compound  symmetry  functional  result
PbP₇  P2₁/c, monoclinic  r²SCAN  density of states effective mass for electrons 1.7 m_e; Nc at 300 K 5.5e+19 per cm³; energy of the next conduction band above the lowest one 0.03 eV; mh 0.51 m_e; density of states effective mass of holes 0.73 m_e; hole effective density of states (Nv) at 300 K 1.6e+19 per cm³
MnTi2GeO6  R3  r²SCAN+U  density of states effective mass for electrons 19 m_e; Nc at 300 K 2.2e+21 per cm³; ΔE to next CB (same spin) 0.01 eV; mh 2.1 m_e; density of states effective mass of holes 2.4 m_e; hole effective density of states (Nv) at 300 K 9.6e+19 per cm³
PdFr₂S₂  Immm, orthorhombic  r²SCAN+rVV10  density of states effective mass for electrons 5.4 m_e; Nc at 300 K 3.1e+20 per cm³; energy of the next conduction band above the lowest one 1.74 eV; mh 1.1 m_e; density of states effective mass of holes 1.0 m_e; hole effective density of states (Nv) at 300 K 2.7e+19 per cm³
Mg2GeO4  Fddd  r²SCAN  density of states effective mass for electrons 0.36 m_e; Nc at 300 K 5.4e+18 per cm³; energy of the next conduction band above the lowest one 2.91 eV; mh 1.9 m_e; density of states effective mass of holes 4.0 m_e; hole effective density of states (Nv) at 300 K 2e+20 per cm³
HgK₂CsF₆  P2₁/c, monoclinic  r²SCAN  density of states effective mass for electrons 26 m_e; Nc at 300 K 3.3e+21 per cm³; ΔE to next CB (same spin) 0.00 eV; density of states effective mass of holes 18 m_e; hole effective density of states (Nv) at 300 K 1.9e+21 per cm³; valence-band separation Ev1 − Ev2 within the VBM spin channel 0.00 eV
TcAg₂Br₆  R3̄, rhombohedral  r²SCAN+rVV10  density of states effective mass for electrons 5.3 m_e; Nc at 300 K 3e+20 per cm³; ΔE to next CB (same spin) 0.05 eV; mh 4.2 m_e; density of states effective mass of holes 6.3 m_e; hole effective density of states (Nv) at 300 K 3.9e+20 per cm³
HgPbNa₂Br₆  R3, rhombohedral  r²SCAN+rVV10  density of states effective mass for electrons 2.1 m_e; Nc at 300 K 7.7e+19 per cm³; energy of the next conduction band above the lowest one 2.11 eV; mh 1.6 m_e; density of states effective mass of holes 3.6 m_e; hole effective density of states (Nv) at 300 K 1.7e+20 per cm³
AlKCs₂P₂  Ibam, orthorhombic  r²SCAN+rVV10  density of states effective mass for electrons 0.40 m_e; Nc at 300 K 6.4e+18 per cm³; energy of the next conduction band above the lowest one 0.00 eV; mh 1.1 m_e; density of states effective mass of holes 1.8 m_e; hole effective density of states (Nv) at 300 K 6e+19 per cm³
LiNaCsBr₃  Cmcm, orthorhombic  r²SCAN+rVV10  density of states effective mass for electrons 0.35 m_e; Nc at 300 K 5.2e+18 per cm³; energy of the next conduction band above the lowest one 0.78 eV; mh 5.3 m_e; density of states effective mass of holes 6.5 m_e; hole effective density of states (Nv) at 300 K 4.1e+20 per cm³
BiLi₂IO₆  R3̄, rhombohedral  r²SCAN  density of states effective mass for electrons 1.7 m_e; Nc at 300 K 5.6e+19 per cm³; energy of the next conduction band above the lowest one 2.43 eV; mh 1.6 m_e; density of states effective mass of holes 3.9 m_e; hole effective density of states (Nv) at 300 K 1.9e+20 per cm³
SnTlHF₆  P1, triclinic  r²SCAN  density of states effective mass for electrons 0.83 m_e; Nc at 300 K 1.9e+19 per cm³; energy of the next conduction band above the lowest one 2.40 eV; mh 4.0 m_e; density of states effective mass of holes 8.3 m_e; hole effective density of states (Nv) at 300 K 6e+20 per cm³
LaPb₂TlBr₈  P2/m, monoclinic  r²SCAN+rVV10  density of states effective mass for electrons 2.4 m_e; Nc at 300 K 9.1e+19 per cm³; energy of the next conduction band above the lowest one 0.25 eV; mh 1.1 m_e; density of states effective mass of holes 1.8 m_e; hole effective density of states (Nv) at 300 K 5.9e+19 per cm³
Sn₂LiNa₃O₆  C2/m, monoclinic  r²SCAN  density of states effective mass for electrons 0.37 m_e; Nc at 300 K 5.7e+18 per cm³; energy of the next conduction band above the lowest one 3.68 eV; mh 5.0 m_e; density of states effective mass of holes 20 m_e; hole effective density of states (Nv) at 300 K 2.2e+21 per cm³
Mn₃Ba₄O₁₀  Cmce, orthorhombic  r²SCAN+U  density of states effective mass for electrons 18 m_e; Nc at 300 K 1.9e+21 per cm³; ΔE to next CB (same spin) 0.00 eV; mh 8.9 m_e; density of states effective mass of holes 11 m_e; hole effective density of states (Nv) at 300 K 9.1e+20 per cm³
BaVWO6  C2  r²SCAN+U  density of states effective mass for electrons 7.8 m_e; Nc at 300 K 5.5e+20 per cm³; ΔE to next CB (same spin) 0.23 eV; opposite-spin CB edge relative to the overall CB minimum 0.62 eV; mh 12 m_e; density of states effective mass of holes 9.9 m_e
USc₃K₃S₈  R3̄m, rhombohedral  r²SCAN+rVV10  density of states effective mass for electrons 8.3 m_e; Nc at 300 K 6e+20 per cm³; ΔE to next CB (same spin) 0.19 eV; mh 17 m_e; density of states effective mass of holes 11 m_e; hole effective density of states (Nv) at 300 K 9e+20 per cm³
MoPb₂NaF₈  P2/m, monoclinic  r²SCAN+U  density of states effective mass for electrons 0.98 m_e; Nc at 300 K 2.4e+19 per cm³; ΔE to next CB (same spin) 0.55 eV; mh 3.5 m_e; density of states effective mass of holes 4.7 m_e; hole effective density of states (Nv) at 300 K 2.6e+20 per cm³
VHTe₂  R3m, rhombohedral  r²SCAN+rVV10  density of states effective mass for electrons 2.6 m_e; Nc at 300 K 1e+20 per cm³; energy of the next conduction band above the lowest one 0.55 eV; mh 0.76 m_e; density of states effective mass of holes 2.7 m_e; hole effective density of states (Nv) at 300 K 1.1e+20 per cm³
Cr₂Tl₃NaO₈  P3̄m1, trigonal  r²SCAN  density of states effective mass for electrons 3.2 m_e; Nc at 300 K 1.4e+20 per cm³; energy of the next conduction band above the lowest one 0.00 eV; mh 1.4 m_e; density of states effective mass of holes 2.0 m_e; hole effective density of states (Nv) at 300 K 7.2e+19 per cm³
ZnSiO₃  Ibam, orthorhombic  r²SCAN  density of states effective mass for electrons 0.45 m_e; Nc at 300 K 7.5e+18 per cm³; energy of the next conduction band above the lowest one 2.68 eV; mh 9.9 m_e; density of states effective mass of holes 14 m_e; hole effective density of states (Nv) at 300 K 1.3e+21 per cm³
CoBe₂BaF₈  C2/m, monoclinic  r²SCAN+U  density of states effective mass for electrons 21 m_e; Nc at 300 K 2.4e+21 per cm³; ΔE to next CB (same spin) 1.00 eV; opposite-spin CB edge relative to the overall CB minimum 1.27 eV; density of states effective mass of holes 20 m_e; hole effective density of states (Nv) at 300 K 2.2e+21 per cm³
FeSnP₂O₈  P2₁/m, monoclinic  r²SCAN+U  density of states effective mass for electrons 0.62 m_e; Nc at 300 K 1.2e+19 per cm³; ΔE to next CB (same spin) 0.95 eV; density of states effective mass of holes 31 m_e; hole effective density of states (Nv) at 300 K 4.3e+21 per cm³; valence-band separation Ev1 − Ev2 within the VBM spin channel 0.00 eV
K2PaF7  C2/c  r²SCAN  density of states effective mass for electrons 37 m_e; Nc at 300 K 5.6e+21 per cm³; energy of the next conduction band above the lowest one 0.00 eV; mh 15 m_e; density of states effective mass of holes 17 m_e; hole effective density of states (Nv) at 300 K 1.8e+21 per cm³
K4BaV6O18  R3c  r²SCAN  density of states effective mass for electrons 20 m_e; Nc at 300 K 2.2e+21 per cm³; energy of the next conduction band above the lowest one 0.00 eV; mh 13 m_e; density of states effective mass of holes 11 m_e; hole effective density of states (Nv) at 300 K 9.1e+20 per cm³